First-principles data

Crystal; Case; Theory; Remark; Energy of the final state relative to the neutral site alone and a free H atom [eV]
O vacancy near the interface of SiO2 deposited on the polar faces of GaN; 3.0 Å into the amorphous SiO2 from interface 1, the Ga face, (0001), of GaN against SiO2, total charge 0, reaction: among the atoms of Si-Si + a free H atom, a step that breaks Ga-O and forms Si-H; RPBE; "one path at one site in one model; not checked against measurements"; -1.38